Computed values

Task: estimate the PET-OMat-S (machine-learned potential) result for antimony at the lead position (SbPb) (site 1 of 2) in Pb$_3$SnSe$_4$ (Pmn2$_1$, #31) (1-in-12 replacement).
Answer: substitution energy 1.01 eV

Q: What does HSE06 give for vanadium at the tin position in cubic niobium-tin (1-in-8 replacement)?
A: The substitution energy is 0.69 eV.

Task: estimate the PET-OMat-S (machine-learned potential) result for hafnium at the lutetium position (HfLu) in LuCuO$_2$ (R-3m, #166) (1-in-7 replacement).
Answer: substitution energy 0.80 eV

Task: estimate the r2SCAN result for silicon at the aluminum position (SiAl) in NbPd$_2$Al (P4/mmm, #123) (1-in-8 replacement).
Answer: substitution energy 0.94 eV

Q: What does PBEsol give for potassium at the yttrium position (K$_\text{Y}$) in yttrium orthovanadate (YVO$_4$) (I4$_1$/amd, #141) (1-in-6 replacement)?
A: The substitution energy is 10.65 eV.

Task: estimate the PBEsol result for vanadium at the magnesium position in pseudobrookite-type magnesium dititanate (1-in-6 replacement).
Answer: substitution energy 1.89 eV

Q: What does r2SCAN give for cadmium at the strontium position (CdSr) (8-fold site) in strontium hafnate (SrHfO$_3$) (Cmcm, #63) (1-in-8 replacement) (remark: doubtful: the cell's symmetry or starting geometry may have kept it from a lower structure)?
A: The substitution energy is 5.07 eV.

Q: What does HSE06 give for gallium at the antimony position (GaSb) in Sr$_4$Bi$_2$Sb (I-42d, #122) (1-in-4 replacement)?
A: The substitution energy is 0.91 eV.

Q: What does r2SCAN give for manganese at the copper position (MnCu) in orthorhombic SrCuO$_2$ (1-in-8 replacement)?
A: The substitution energy is -2.47 eV.

Q: What does r2SCAN give for palladium at the platinum position (PdPt) (site 1 of 3) in BaPt$_2$P$_3$ (P2$_1$/c, #14) (1-in-8 replacement)?
A: The substitution energy is 0.63 eV.

Q: What does AM05 give for zirconium at the calcium position (ZrCa) in CaC$_6$ (P6$_3$/mmc, #194) (1-in-8 replacement) (remark: doubtful: it includes the strain energy of another functional's geometry)?
A: The substitution energy is 1.13 eV.

Q: What does PBEsol give for zirconium at the titanium position (ZrTi) in Ti$_2$Ni$_3$Si$_4$ (P2$_1$/c, #14) (1-in-8 replacement)?
A: The substitution energy is -0.36 eV.

Q: What does r2SCAN give for gold at the nickel position (AuNi) in MnNi$_2$Zn (Fm-3m, #225) (1-in-16 replacement)?
A: The substitution energy is 0.57 eV.

Task: estimate the vdW-DF2 result for gold at the zinc position (AuZn) (site 3 of 5) in Ba$_2$AgZn$_7$ (P-4m2, #115) (1-in-28 replacement) (remark: doubtful: it includes the strain energy of another functional's geometry).
Answer: substitution energy -0.74 eV

Q: What does HSE06 give for La substituting for Ba in BaIrGa6 (P4/mmm) (1 in 4)?
A: The substitution energy is -0.98 eV.

Q: What does AM05 give for arsenic at the silicon position (AsSi) (next to 3 Mo, 5 Si and 2 W) in ordered W$_{0.75}$Mo$_{0.25}$Ge$_{0.5}$Si$_{1.5}$ (C2/m, #12) (1-in-18 replacement) (remark: doubtful: it includes the strain energy of another functional's geometry)?
A: The substitution energy is 1.15 eV.

Q: What does PBEsol give for cadmium at the indium position (CdIn) in InGaAlN$_3$ (Cc, #9) (1-in-6 replacement)?
A: The substitution energy is 2.31 eV.

Task: estimate the HSE06+D3(BJ) result for iridium at the niobium position (IrNb) (site 1 of 3) in niobium diselenide (NbSe$_2$) (P-6m2, #187) (1-in-12 replacement).
Answer: substitution energy 1.43 eV

Q: What does optB86b-vdW give for tungsten at the vanadium position (W$_\text{V}$) in VRh$_3$ (Pm-3m, #221) (1-in-8 replacement) (remark: doubtful: it includes the strain energy of another functional's geometry)?
A: The substitution energy is 0.49 eV.

Q: What does PET-OMat-S+D3(BJ) (machine-learned potential) give for thallium at the mercury position (TlHg) in MgHgZnSe$_3$ (P3m1, #156) (1-in-4 replacement)?
A: The substitution energy is 0.37 eV.

Task: estimate the PBEsol result for phosphorus at the carbon position (PC) (site 1 of 3) in Ta$_4$Nb$_2$C$_3$ (P3m1, #156) (1-in-12 replacement).
Answer: substitution energy 1.96 eV

Q: What does r2SCAN+rVV10 give for silver at the tin position (AgSn) in SnSb$_2$Te$_4$ (R-3m, #166) (1-in-4 replacement)?
A: The substitution energy is 0.48 eV.

Task: estimate the HSE06+D3(BJ) result for ruthenium at the tantalum position (RuTa) (site 1 of 3) in 4H(a)-tantalum diselenide (1-in-16 replacement) (remark: doubtful: the cells may differ in a second way, such as a distortion that only some of them made, so their differences needn't come from the stated change).
Answer: substitution energy 0.29 eV

Q: What does r2SCAN give for iridium at the copper position (IrCu) in L12 AuCu$_3$ (1-in-24 replacement) (remark: doubtful)?
A: The substitution energy is 0.69 eV.

Task: estimate the PET-MAD-S 1.6 (machine-learned potential) result for lanthanum at the strontium position (LaSr) in SrTaNO$_2$ (I4cm, #108) (1-in-8 replacement).
Answer: substitution energy -0.51 eV

Q: What does HSE06 give for germanium at the copper position (GeCu) in chalcopyrite copper aluminum disulfide (1-in-10 replacement)?
A: The substitution energy is 3.62 eV.

Q: What does PBEsol give for Ga substituting for Cu in stannite Cu2ZnGeS4 (I-42m) (1 in 10)?
A: The substitution energy is 1.20 eV.

Task: estimate the r2SCAN result for copper at the platinum position (CuPt) (site 3 of 4) in HfPt$_9$Sn$_2$ (P4/mmm, #123) (1-in-36 replacement).
Answer: substitution energy 0.31 eV

Task: estimate the LDA result for aluminum at the zinc position (AlZn) in ordered Mg$_{0.5}$Zn$_{0.5}$Sc (P4mm, #99) (1-in-8 replacement) (remark: doubtful: it includes the strain energy of another functional's geometry).
Answer: substitution energy -0.11 eV

Task: estimate the r2SCAN+rVV10 result for lithium at the germanium position (LiGe) in GST124 (GeSb$_2$Te$_4$) (R3m, #160) (1-in-4 replacement).
Answer: substitution energy -1.24 eV

Q: What does r2SCAN give for carbon at the phosphorus position (CP) in silver thiophosphate (Ag$_3$PS$_4$) (Pmn2$_1$, #31) (1-in-4 replacement)?
A: The substitution energy is 3.28 eV.

Q: What does r2SCAN give for platinum at the zinc position (PtZn) in Cu$_2$ZnGeTe$_4$ (I-42m, #121) (1-in-4 replacement) (remark: doubtful)?
A: The substitution energy is 0.97 eV.